CuNiSe2 in P-1 | r2SCAN meta-GGA | Vzz at the Cu nucleus 2.95 ×10²¹ V/m² | Cu quadrupolar asymmetry parameter ηQ 0.79 | Cu quadrupolar coupling constant CQ (absolute value) 15.7 MHz | maximum copper nuclear quadrupole resonance (NQR) frequency 8.64 MHz | Vzz at the Ni nucleus -2.78 ×10²¹ V/m² | Ni quadrupolar asymmetry parameter ηQ 0.97
monoclinic C12H8N2O5 in C2/c, no. 15 | r2SCAN+rVV10 | Vzz at the N nucleus -2.47 ×10²¹ V/m² | N quadrupolar asymmetry parameter ηQ 0.17 | N quadrupolar coupling constant CQ (absolute value) 1.22 MHz | maximum nitrogen nuclear quadrupole resonance (NQR) frequency 0.965 MHz
rhombohedral K2PbZr3O8 in R3m, no. 160 | r2SCAN meta-GGA | Vzz at the Pb nucleus -14.1 ×10²¹ V/m² | Pb quadrupolar asymmetry parameter ηQ 0.00 | Vzz at the Zr nucleus 11.3 ×10²¹ V/m² | Zr quadrupolar asymmetry parameter ηQ 0.45 | Zr quadrupolar coupling constant CQ (absolute value) 48.0 MHz | maximum zirconium nuclear quadrupole resonance (NQR) frequency 13.9 MHz
monoclinic Nb2(PO4)3 in C2/c, no. 15 | r2SCAN meta-GGA | Vzz at the Nb nucleus 4.15 ×10²¹ V/m² | Nb quadrupolar asymmetry parameter ηQ 0.03 | Nb quadrupolar coupling constant CQ (absolute value) 32.1 MHz | maximum niobium nuclear quadrupole resonance (NQR) frequency 5.35 MHz